| crystal | system | method | remark | log₁₀ of the forward rate constant k_f (s⁻¹) at 200 °C | log₁₀ of the forward rate constant k_f (s⁻¹) at 300 °C | log₁₀ of the forward rate constant k_f (s⁻¹) at 400 °C | log10 of the backward rate constant in site⁻¹ s⁻¹ at 300 °C and unit coverages |
|---|---|---|---|---|---|---|---|
| reaction Ru(dmbd)* → Ru(CH3C(CH2)C(CH2)CH2)* + H* on Ru(10-15) | dmbd: 2,3-dimethylbutadiene | harmonic transition-state theory on rev-vdW-DF2 | this method missed its lab check on barriers; the barrier may be too low, as DFT didn't follow the whole path | 10.0 | 10.5 | 10.9 | 4.9 |
| the reaction CHNC* → CH* + CN* on Mo(111) | - | harmonic transition-state theory on RPBE//rev-vdW-DF2 | - | 4.8 | 6.3 | 7.3 | -1.1 |